DFT-r2SCAN run on Ba2NiPdO6 (P-3m1) (remark: doubtful: the cell and its end members may not have kept one structure) finished: excess enthalpy over a mechanical mixture of P63/mmc BaNiO3 and P63/mmc BaPdO3 = 2.664 meV atom⁻¹